We ran r2SCAN on the Pb_{Cu} defect in stannite Cu₂ZnGeSe₄ (with 12.5% lead) and found that its unit-cell parameter a is 5.668 Å, its c is 11.45 Å, its average distance from the dopant site to its 4 nearest neighbors is 2.853 Å and its relative change in volume per atom is 5.521 %.
When a (001) slab of Ag-Cu compound AgCu [C2/m, No. 12] (12.9 Å slab) is calculated with r2SCAN, the work function is 4.3 eV.
We ran PET-OMat-S (machine-learned potential) on a (001) slab of manganese nickel germanide MnNi₂Ge₂ [Cmcm, No. 63] (9.9 Å slab) and found that its surface formation energy is 0.8 J/m².
We ran PET-OMat-S (machine-learned potential) on the v_{S}⁰ defect in CdMnSSe [R3m, No. 160] (relative to the pure elements, supercell of 32 atoms) and found that its ΔEf is 2.3 eV.